Simulation summary

We ran rev-vdW-DF2 on the cyclo-C(CH2O)CHCHCHCH adsorption structure on Rh(100) and found that its net Bader charge of the adsorbate is -0.63 e, its ΔΦ (after minus before adsorption) at one adsorbate per 1.16 nm² is -0.85 eV and its highest-frequency harmonic mode of the adsorbate is 3054 cm⁻¹. When MgCp2 adsorbed on bare monoclinic HfO2(-111) (associative (non-dissociative) adsorption at 0.76 nm⁻²) is calculated with r²SCAN+rVV10 (remark: partly dissociated, with a bond stretched by over 18%), the net Bader charge of the adsorbate is 0.33 e and the adsorption-induced vacuum level shift is -0.23 eV. When an adsorbed H atom on the Si-terminated Mo3Si(110) surface precovered with 5.9 O atoms/nm² (simulation cell of 1.35 nm² in the surface plane) is calculated with rev-vdW-DF2, the net Bader charge of the adsorbate is -0.59 e, the ΔΦ_ads is 0.01 eV and the highest-frequency harmonic mode of the adsorbate is 2015 cm⁻¹. When Co(iPr-amd)2 adsorbed on Co/Si-terminated CoSi(100) precovered with 1.9 N(CH3)2 per nm² (1.56 nm² cell, iPr-amd: N,N'-diisopropylacetamidinate) is calculated with rev-vdW-DF2 (remark: close to its periodic image, so may depend on the cell's size), the net Bader charge of the adsorbate is -1.11 e, the ΔΦ_ads is -0.86 eV and the highest-frequency harmonic mode of the adsorbate is 3144 cm⁻¹. When SiH3SiH2SiH2 on NiSi(111) with mixed Ni/Si termination and an iPr-dad precoverage of 0.6 per nm² (1.54 nm² cell, iPr-dad: 1,4-diisopropyl-1,4-diazabutadiene) is calculated with rev-vdW-DF2, the net Bader charge of the adsorbate is -0.11 e, the ΔΦ_ads is 0.05 eV and the highest-frequency harmonic mode of the adsorbate is 2145 cm⁻¹. We ran r²SCAN+rVV10 on Hf(NMe2)4 on bare InAs(110) (associative (non-dissociative) adsorption at 0.64 nm⁻²) and found that its net Bader charge of the adsorbate is 0.10 e and its adsorption-induced vacuum level shift is -0.94 eV. When SiH2I* on TaSi2(10-12) (Si-terminated) with 17.7 Ta per nm² pre-adsorbed (simulation cell of 1.53 nm² in the surface plane) is calculated with rev-vdW-DF2 (remark: a bond is so stretched that an adsorbate may be little more than its pieces; an adsorbed state may be short-lived; the layer has a lower arrangement that the search missed), the net Bader charge of the adsorbate is -1.24 e, the ΔΦ_ads is 0.39 eV and the highest-frequency harmonic mode of the adsorbate is 1287 cm⁻¹. We ran rev-vdW-DF2 on NbI5 adsorbed on Si-terminated NbSi2(10-12) precovered with 7.8 Cl per nm² (1.53 nm² cell) (remark: the surface itself rearranges; the layer rearranges into a lower form than its reference; an adsorbed state may be short-lived; it may split as it lands; the layer has a lower arrangement that the search missed) and found that its net Bader charge of the adsorbate is 0.06 e, its ΔΦ_ads is -0.29 eV and its highest-frequency harmonic mode of the adsorbate is 258 cm⁻¹. We ran r²SCAN+rVV10 on Ta(NMe2)5 adsorbed on bare Ta(110) (coverage 0.81 per nm², intact) (remark: partly dissociated, with a bond stretched by over 18%; at best metastable, as a reacted form is lower in r2SCAN+rVV10) and found that its net Bader charge of the adsorbate is -1.11 e and its change in work function on adsorption (ΔΦ) is -2.09 eV. We ran rev-vdW-DF2 on CH3CH2C adsorbed on the Ir(100) surface and found that its net Bader charge of the adsorbate is -0.32 e, its ΔΦ (after minus before adsorption) at one adsorbate per 1.19 nm² is -0.43 eV and its highest-frequency harmonic mode of the adsorbate is 3016 cm⁻¹. When Sn(NMe2)4 adsorbed on hydroxylated bixbyite In2O3(111), with 3.4 bridging OH per nm² (associative (non-dissociative) adsorption at 0.56 nm⁻²) is calculated with r²SCAN+rVV10 (remark: a bond of the surface opens), the net Bader charge of the adsorbate is 0.11 e and the adsorption-induced vacuum level shift is -0.08 eV. We ran rev-vdW-DF2 on H2O adsorbed on Si-terminated PtSi(011) (axes b < a < c) with 7.6 O per nm² adsorbed beforehand (simulation cell of 1.58 nm² in the surface plane) (remark: the surface itself rearranges; the layer rearranges into a lower form than its reference; the layer has a lower arrangement that the search missed; may include a further rebuilding of the surface) and found that its net Bader charge of the adsorbate is -0.03 e, its ΔΦ_ads is -0.24 eV and its highest-frequency harmonic mode of the adsorbate is 3522 cm⁻¹. When acetic acid adsorbed on bare Cu(110) (coverage 0.93 per nm², intact) is calculated with r²SCAN+rVV10, the net Bader charge of the adsorbate is -0.04 e and the change in work function on adsorption (ΔΦ) is -0.85 eV. We ran rev-vdW-DF2 on CH3CH(CH3)OH on CH2CHCH2-precovered Ru(0001) (2.9 CH2CHCH2/nm²) (simulation cell of 1.02 nm² in the surface plane) and found that its net Bader charge of the adsorbate is -0.04 e, its ΔΦ_ads is -0.28 eV and its highest-frequency harmonic mode of the adsorbate is 3220 cm⁻¹. We ran rev-vdW-DF2 on SiHI2* on CoSi2(111) (Si-terminated) with 9.0 Cl per nm² pre-adsorbed (simulation cell of 1.12 nm² in the surface plane) (remark: may include a further rebuilding of the surface) and found that its net Bader charge of the adsorbate is 0.03 e, its ΔΦ_ads is -0.31 eV and its highest-frequency harmonic mode of the adsorbate is 2098 cm⁻¹. We ran rev-vdW-DF2 on RhF6 adsorbed on Al/Rh-terminated RhAl(110) precovered with 3.0 CH3CH(CH2)CH3 per nm² (1.01 nm² cell) (remark: it may split as it lands) and found that its net Bader charge of the adsorbate is -2.56 e, its ΔΦ_ads is 1.53 eV and its highest-frequency harmonic mode of the adsorbate is 597 cm⁻¹. When PF2 adsorbed on Al-terminated NiAl(100) is calculated with rev-vdW-DF2 (remark: an adsorbate has partly split), the net Bader charge of the adsorbate is -2.13 e, the ΔΦ (after minus before adsorption) at one adsorbate per 1.0 nm² is 0.34 eV and the highest-frequency harmonic mode of the adsorbate is 460 cm⁻¹. We ran rev-vdW-DF2 on SiH3SiHSiH3 adsorbed on Ni-terminated δ-Ni2Si(100) (axes b < a < c) precovered with 13.4 Si per nm² (1.05 nm² cell) (remark: the surface itself rearranges) and found that its net Bader charge of the adsorbate is 0.07 e, its ΔΦ_ads is -0.32 eV and its highest-frequency harmonic mode of the adsorbate is 2157 cm⁻¹. We ran r²SCAN+rVV10 on AlMeCl2 adsorbed on Si(111), with one H on each top Si atom (associative (non-dissociative) adsorption at 0.87 nm⁻²) and found that its net Bader charge of the adsorbate is 0.00 e and its adsorption-induced vacuum level shift is 0.54 eV. We ran rev-vdW-DF2 on SiH2I2 on Ru/Si-terminated RuSi(110) (CsCl type) with 7.2 Cl/nm² precoverage (simulation cell of 0.97 nm² in the surface plane) (remark: the layer rearranges into a higher form than its reference, and a lower one may exist; an adsorbed state may be short-lived) and found that its net Bader charge of the adsorbate is 0.26 e, its ΔΦ_ads is -0.63 eV and its highest-frequency harmonic mode of the adsorbate is 2239 cm⁻¹. We ran rev-vdW-DF2 on MoOCl3 adsorbed on Mo(110) precovered with 14.3 Al per nm² (1.12 nm² cell) (remark: it may split as it lands) and found that its net Bader charge of the adsorbate is -2.59 e, its ΔΦ_ads is 0.46 eV and its highest-frequency harmonic mode of the adsorbate is 626 cm⁻¹. We ran r²SCAN+rVV10 on acetylacetone (enol) adsorbed on β-Si3N4(10-10) with 4.5 NH2 and 4.5 NH per nm² (coverage 0.76 per nm², intact) (remark: at best metastable, as a reacted form is lower in r2SCAN+rVV10) and found that its net Bader charge of the adsorbate is -0.01 e and its adsorption-induced vacuum level shift is 0.24 eV. We ran r²SCAN+rVV10 on iPrOH adsorbed on hydroxylated β-Ga2O3(010), with 5.8 terminal OH and 5.8 bridging OH per nm² (associative (non-dissociative) adsorption at 0.73 nm⁻²) and found that its net Bader charge of the adsorbate is 0.06 e and its adsorption-induced vacuum level shift is -0.39 eV. When acetic acid adsorbed on α-quartz SiO2(0001) with 9.7 F per nm² (associative (non-dissociative) adsorption at 0.70 nm⁻²) is calculated with r²SCAN+rVV10, the net Bader charge of the adsorbate is 0.03 e and the adsorption-induced vacuum level shift is -0.49 eV.